r2SCAN run on (100)-oriented Au₂CuSn₃ surface (space group C2/m, monoclinic), film thickness 13.0 Å finished: mean NN distance = 2.696 Å, extent of the slab's atomic coordinates along the surface normal = 11.77 Å, shortest interatomic distance d_min = 2.589 Å
r2SCAN run on Ta3NbV (space group C2/m), (100) surface, 19.8 Å film finished: mean NN distance = 2.711 Å, extent of the slab's atomic coordinates along the surface normal = 18.50 Å, shortest interatomic distance d_min = 2.605 Å
r2SCAN run on (001)-oriented Ca₄In₂O surface (space group I4₁/amd, tetragonal), film thickness 20.5 Å finished: mean NN distance = 2.651 Å, extent of the slab's atomic coordinates along the surface normal = 18.97 Å, shortest interatomic distance d_min = 2.333 Å
HSE06 run on (112̄0)-oriented TlCdInBr₆ surface (space group P312, trigonal), film thickness 14.0 Å finished: mean NN distance = 2.708 Å, extent of the slab's atomic coordinates along the surface normal = 13.98 Å, shortest interatomic distance d_min = 2.530 Å
r2SCAN+D3(BJ) run on VPtS2Se2 (space group C2/m), sheet, 2 layers finished: mean NN distance = 2.395 Å, vertical height h between the lowest and highest atoms = 8.441 Å, average interlayer spacing = 5.477 Å
r2SCAN run on Rb2PtAs2 (space group Cmcm), (100) surface, 6.6 Å film finished: mean NN distance = 2.812 Å, extent of the slab's atomic coordinates along the surface normal = 5.459 Å, shortest interatomic distance d_min = 2.441 Å
r2SCAN run on (100)-oriented CoGaGe surface (space group P4/nmm, tetragonal), film thickness 11.8 Å finished: mean NN distance = 2.384 Å, extent of the slab's atomic coordinates along the surface normal = 10.35 Å, shortest interatomic distance d_min = 2.292 Å
r2SCAN run on (001)-oriented CaAgGa₄ surface (space group C2/m, monoclinic), film thickness 15.5 Å finished: mean NN distance = 2.643 Å, extent of the slab's atomic coordinates along the surface normal = 14.74 Å, shortest interatomic distance d_min = 2.500 Å